r2SCAN+rVV10 gives Pd3IrSe8 (R-3m) a reflectance at 450 nm of 43 %, a reflectance at 550 nm of 48 %, a reflectance at 633 nm of 50 % and a reflectance at 650 nm of 50 %. r2SCAN predicts that Zr6AgTe2 (P-62m) has a principal component of the electric field gradient at the silver site of -1.86 ×10²¹ V/m², an asymmetry parameter of the electric field gradient at Ag of 0.00, a principal component of the electric field gradient at the tellurium site of -1.16 ×10²¹ V/m² and an asymmetry parameter of the electric field gradient at Te of 0.00.